First-principles data

formula & space group & system & theory & result \\
\hline
K4Au7Ge2 & R-3m & Si substituting for Ge, 1 in 4 & DFT-r2SCAN & lattice parameter a 6.486 angstrom; c-axis lattice parameter 27.90 angstrom; average distance from the dopant site to its 4 nearest neighbors 2.389 angstrom; lattice volume change on a per-atom basis -1.160 % \\
potassium nitrite(010) surface & P2$_1$/c, #14 & t$_{film}$ = 4.8 Å & DFT-HSE06 & ionization energy 6.34 eV \\
BaPtAuAs$_2$ & P4/nmm, #129 & neutral N$_{\mathrm{i}}$, 30-atom cell, μ$_i$ = μ$_i$(pure element) & DFT-PBEsol & ΔE$_f$ 2.11 eV \\
Sc$_4$SnGeN & Cmcm, #63 & - & DFT-r2SCAN & Ge–neighbour distance averaged over the 9 closest atoms 2.997 angstrom \\
MgIr$_2$Sn$_2$(11-20) surface & P-3m1, #164 & t$_{film}$ = 8.9 Å & DFT-r2SCAN & density of states within about 0.2 eV of the Fermi energy 0.506 states/eV per atom \\
Ta$_4$FeZn(101) surface & P4/mcc, #124 & t$_{film}$ = 5.8 Å & HSE12 & density of states within about 0.2 eV of the Fermi energy 0.595 states/eV per atom \\
NbRhNi & Amm2, #38 & - & DFT-PBEsol & theoretical band gap 0.00 eV \\
InHf3Zr2N4 & Cm & - & DFT-r2SCAN & ΔH$_f$ -1.04 eV/atom \\